Computed values

cubic BN (space group #216), uniaxially strained by +1.2% along [001] by AM05 -> lowest zone-centre optic mode frequency (negative when imaginary) 1037 1/cm
SeO2 (space group Ama2) by PBEsol -> lowest zone-centre optic mode frequency (negative when imaginary) 102.8 1/cm, one-third of the trace of the high-frequency dielectric tensor 4.067, orientationally averaged refractive index in the long-wavelength limit 2.017 [experiment: SeO2 (P42/mbc): refractive index = 1.76 (at 589 nm)]
orthorhombic PtGeTe (space group #31) by PBEsol -> lowest zone-centre optic mode frequency (negative when imaginary) 79.37 1/cm, λ 0.095, mean free path le of conduction electrons at 300 K 30.28 nm
Ge4SSe2Te (space group P2/m) by r2SCAN -> lowest zone-centre optic mode frequency (negative when imaginary) -144.7 1/cm